## MgMo2O4 (space group Fd-3m, cubic), P = 6 GPa
HSE06 results
lowest zone-center optical phonon frequency (negative if imaginary): -724.5 cm⁻¹

## Ti2NbAl3 (space group P-3m1, trigonal)
PBEsol results
lowest zone-center optical phonon frequency (negative if imaginary): 97.55 cm⁻¹
phonon resistivity ρph perpendicular to c at room temperature: 48.15 μΩ cm
phonon-limited resistivity along the c axis at room temperature: 35.53 μΩ cm
λe-ph: 0.450
electron mean free path at room temperature: 3.803 nm

## Zn4SeSPo2 (space group I-4, tetragonal), under uniaxial strain of +1% in the [110] direction
HSE06 results
lowest zone-center optical phonon frequency (negative if imaginary): 52.49 cm⁻¹

## KHF2 (space group R-3m, rhombohedral)
r2SCAN+D3(BJ) results
lowest zone-center optical phonon frequency (negative if imaginary): 138.5 cm⁻¹
mean electronic dielectric constant ε∞: 1.678
directionally averaged long-wavelength refractive index: 1.295
optical birefringence (extraordinary minus ordinary): 0.044
lab value: KHF2 (I4/mcm): refractive index 1.354 (single crystal, at 589 nm, in the basal plane)

## tetragonal TaNi3
PBEsol results
lowest zone-center optical phonon frequency (negative if imaginary): 165.4 cm⁻¹

## ScGa2AlN4 (space group Pmm2)
PBEsol results
lowest zone-center optical phonon frequency (negative if imaginary): 137.2 cm⁻¹
mean electronic dielectric constant ε∞: 6.008
directionally averaged long-wavelength refractive index: 2.451

## GaSbOS2 (space group P4/nmm, tetragonal)
r2SCAN+D3(BJ) results
lowest zone-center optical phonon frequency (negative if imaginary): -127.1 cm⁻¹

## AsSeCl (space group P3m1, trigonal), under biaxial strain of +1.5% in the (0001) plane
LDA results
lowest zone-center optical phonon frequency (negative if imaginary): 113.8 cm⁻¹

## Pd5Mn (space group Cmmm, orthorhombic)
PBEsol results
lowest zone-center optical phonon frequency (negative if imaginary): 128.4 cm⁻¹

## CuSeO3 (space group P21/m, monoclinic)
r2SCAN results
remark: doubtful
lowest zone-center optical phonon frequency (negative if imaginary): -530.4 cm⁻¹

## AuCN (space group P6mm, hexagonal)
optB86b-vdW results
lowest zone-center optical phonon frequency (negative if imaginary): 223.3 cm⁻¹

## Zn3V2O8 (space group P-1), at 5 GPa
Hartree-Fock results
lowest zone-center optical phonon frequency (negative if imaginary): 61.55 cm⁻¹

## Hf4S5Te3 (space group Pm, monoclinic), under uniaxial strain of +1.6% in the [100] direction
rVV10 results
lowest zone-center optical phonon frequency (negative if imaginary): 18.36 cm⁻¹

## Mo2Ni (space group I4/mcm, tetragonal)
vdW-DF results
lowest zone-center optical phonon frequency (negative if imaginary): 123.9 cm⁻¹

## LiIrO2 (space group R-3m, rhombohedral)
r2SCAN results
lowest zone-center optical phonon frequency (negative if imaginary): 13.13 cm⁻¹
mean electronic dielectric constant ε∞: 5.854
directionally averaged long-wavelength refractive index: 2.420
optical birefringence (extraordinary minus ordinary): -0.693

## RbK2LaCl6 (space group R3), +1.5% uniaxial strain along [0001]
PBEsol results
lowest zone-center optical phonon frequency (negative if imaginary): 51.07 cm⁻¹
mean electronic dielectric constant ε∞: 2.452
directionally averaged long-wavelength refractive index: 1.566
optical birefringence (extraordinary minus ordinary): -0.004

## zircon-type LuVO4 (space group I41/amd, tetragonal)
PBEsol results
lowest zone-center optical phonon frequency (negative if imaginary): 93.15 cm⁻¹
mean electronic dielectric constant ε∞: 4.494
directionally averaged long-wavelength refractive index: 2.120
optical birefringence (extraordinary minus ordinary): 0.195

## α-WO3 (space group P4/ncc, tetragonal), under uniaxial strain of -1.5% in the [110] direction
r2SCAN results
lowest zone-center optical phonon frequency (negative if imaginary): -124.2 cm⁻¹

## SnMoS3Te (space group P3m1, trigonal)
rVV10 results
lowest zone-center optical phonon frequency (negative if imaginary): -30.82 cm⁻¹

## CrP (space group Cmcm)
SevenNet-l3i5 (machine-learned potential) results
lowest zone-center optical phonon frequency (negative if imaginary): 148.8 cm⁻¹

## Ba2MnZn2As2O2 (space group I4/mmm, tetragonal)
r2SCAN results
lowest zone-center optical phonon frequency (negative if imaginary): 61.81 cm⁻¹

## In2Ga3P2As3 (space group R3m, rhombohedral)
PBEsol results
lowest zone-center optical phonon frequency (negative if imaginary): 36.97 cm⁻¹
κl,avg (300 K): 15.54 W/(m·K)
κL perpendicular to c at room temperature: 17.88 W/(m·K)
mean κ_lat of the monoisotopic crystal at room temperature: 15.67 W/(m·K)

## InNbCu4 (space group F-43m, cubic)
PBEsol results
lowest zone-center optical phonon frequency (negative if imaginary): 90.33 cm⁻¹

## AgCuIn4 (space group P4/mmm)
r2SCAN results
lowest zone-center optical phonon frequency (negative if imaginary): 68.31 cm⁻¹